[r2SCAN ΔSCF on r2SCAN+rVV10 geometries] adsorbate-free cubic-phase TaN(100) with structural distortion, surface Ta atom (bonded to 5 N, and to Cl of the adsorbate; 0.6 Å below the adsorbate-free surface's top heavy atom; one of 2 alike) beside intact adsorbed SiH2Cl2, surface concentration Γ = 0.65 nm⁻² (remark: its lab check passed, but had no case like this; the thin slab distorts; the surface is metastable, as it has a lower form; the slab is probably too thin, so it may be 0.4 eV off; its calibration, in a metal, may not carry over; at best metastable, as a reacted form is lower): Ta 4f7/2 binding energy (referenced to the Fermi level, calibrated to one measured line) = 23.91 eV